DFT results

At the HSE06 level, Zn₆Te₅O (I222, orthorhombic) shows a calculated band gap of 0.4 eV.
According to vdW-DF2, Pb7Se3Te4 (R-3m) (remark: doubtful) has a mean electron mass of 0.14 electron masses.
At the r2SCAN+D3(BJ)-ATM level, C₄H₁₂F₄O₂Se₂Sn₂ (P1̄, triclinic) shows a calculated band gap of 4.0 eV.
At the PBEsol level, Zr₅MnRh₄ (P4/mmm, tetragonal) (remark: doubtful) shows a density of states within about 0.2 eV of the Fermi level of 0.765 states/eV per atom.
At the PBEsol level, CsCl-type CaHg (Pm-3m) shows an elastic constant C44 of 31.51 GPa, a Poisson's ratio (Hill average) of 0.268, a longitudinal speed of sound in a polycrystal of 3.085 km/s, a transverse speed of sound in a polycrystal of 1.737 km/s and an elastic Debye temperature of 194.8 K.
According to HSE06, Na₂LiTiCl₆ (P3̄m1, trigonal) has a largest spin moment on one atom of 0.864 μB.
At the PBEsol level, Pt₄Ag₃Sn (I4/mmm, tetragonal) (+2.4% biaxial strain in the (110) plane, other dimensions held) shows a calculated band gap of 0.0 eV.
At the HSE06 level, Mn₃Pd₃Pt₂Ni₂ (P4mm, tetragonal) (remark: doubtful: it relaxed to a cell whose proportions differ from the given one's by over 8%) shows a density of states within about 0.2 eV of the Fermi level of 0.316 states/eV per atom, a spin polarisation near the Fermi level of -32.28 % and a largest spin moment on one atom of 4.356 μB.
According to HSE06, Ni₃Pt₄Cu (P4/mmm, tetragonal) (+1% uniaxial strain along [001]) (remark: doubtful) has a volume of 14 Å³ per atom.
At the LDA level, Fe3Cu (Pm-3m) shows a net moment of 1.3 μB per atom.
At the PET-OMat-S (machine-learned potential) level, PtZn2Sn (P63/mmc) shows an elastic constant C11 of 81.35 GPa, an elastic constant C12 of 160.5 GPa, an elastic constant C13 of 47.43 GPa, an elastic constant C33 of 108.9 GPa and an elastic constant C44 of 7.46 GPa.
According to PET-OMAD-S (machine-learned potential), TlPbBr₃ (I4/mcm, tetragonal) has an energy of formation of -0.9 eV per atom.
At the r2SCAN level, ScZr₂Rh₄Zn (R3̄m, rhombohedral) shows a lattice constant a of 4.514 Å, a lattice constant c of 22.19 Å, a density of 8.965 g/cm³ and a mean distance to the nearest neighbour of 2.728 Å.
At the r2SCAN level, Cs₅AuO₂Te (P4/mmm, tetragonal) (+0.75% uniaxial strain along [001]) shows a calculated band gap of 1.4 eV.
At the revTPSS level, CoAsS (Pmn2₁, orthorhombic) (started as Pmn21) shows a density of states within about 0.2 eV of the Fermi level of 0.069 states/eV per atom.
According to revTPSS, Nb4Al (Fmmm) has a density of states within about 0.2 eV of the Fermi level of 0.973 states/eV per atom.
According to PBEsol, Mg₂HgZn₂Te₅ (I4̄m2, tetragonal) has a bulk modulus of 43 GPa.
At the HSE06 level, AgHF2 (P63/mmc) (+1.6% biaxial strain in the (0001) plane) shows a mean electron mass of 0.60 electron masses.
According to PBEsol+SOC, URuIn₅ (P4/mmm, tetragonal) (remark: not the ground state) has a density of states within about 0.2 eV of the Fermi level of 1.025 states/eV per atom, a largest spin moment on one atom of 1.759 μB and a largest orbital moment on one atom, in size of 2.476 μB.
According to r2SCAN+D3(BJ), rhombohedral Sb (R3̄m, rhombohedral) (+1.5% shear strain between [11-20] and [0001]) has a mean distance to the nearest neighbour of 2.913 Å, a shortest distance from Sb to its first shell of neighbours of 2.913 Å and a longest distance from Sb to its first shell of neighbours of 2.924 Å.
According to PET-OMat-S+D3(BJ) (machine-learned potential), In₂Ga₂AlSb₅ (C2, monoclinic) has a volume of 31 Å³ per atom.
At the r2SCAN level, MnAl12 (Im-3) (at 5 GPa) shows a density of states within about 0.4 eV of the Fermi level of 0.247 states/eV per atom.
According to r2SCAN, In₆PBi₂Sb₃ (Cm, monoclinic) (+1% uniaxial strain along [001]) has a volume of 35 Å³ per atom.
At the PBEsol level, NbNi₂ (P6₃/mmc, hexagonal) shows a volume of 12 Å³ per atom.
According to LAK, Mg₃Y₂O₆ (R3m, rhombohedral) (remark: doubtful: it includes the strain energy of another functional's geometry) has an energy of formation of -3.2 eV per atom.
According to LDA, CH4N2Se (P-421m) has a hole mass (harmonic mean over directions) of 2.149 m_e.
At the PBEsol level, MnRePt₆Ni (Fmm2, orthorhombic) (remark: doubtful) shows an energy of formation of -0.2 eV per atom.
According to SevenNet-0+D3(BJ) (machine-learned potential), Ag2MnWO6 (R3) has a bulk modulus of 95 GPa.
According to PBEsol, PtAu₂AgIn₂ (R3m, rhombohedral) has a volume of 21 Å³ per atom.
According to WC, PtNi₂In (I4̄m2, tetragonal) has a density of states within about 0.2 eV of the Fermi level of 1.300 states/eV per atom and a mean Fermi velocity of 2.291 10⁵ m/s.
According to r2SCAN+rVV10, PdSnSe4 (C2/m) (started as C2/m) has a volume of 23 Å³ per atom.
According to r2SCAN, Y3Li4Ge4 (Immm) has a bulk modulus of 65 GPa.